Calculations on HgBe$_3$Te$_4$ (space group P$\bar{4}$3m, #215) (-1.5% biaxial strain in the (110) plane) with DFT-LDA yield a calculated min. direct gap of 0.846 eV.

Calculations on Sr$_4$NaB$_3$N$_6$ (space group Im$\bar{3}$m, #229) (on the lattice of NaBa4B3N6) with DD-RSH-CAM yield a calculated min. direct gap of 4.228 eV.